Calculated properties

PBEsol ΔSCF on r2SCAN+rVV10 geometries predicts that a surface Mg atom (bonded to 5 O, and to F of the adsorbate; level with the adsorbate-free surface's top heavy atom; one of 2 alike) beside intact adsorbed CF2 on bare MgO(100) (coverage 0.71 per nm²) (remark: its lab check passed, but had no case like this; at best metastable, as a reacted form is lower) has a Mg 2p3/2 relative binding energy (substrate line set to zero) of 1.05 eV.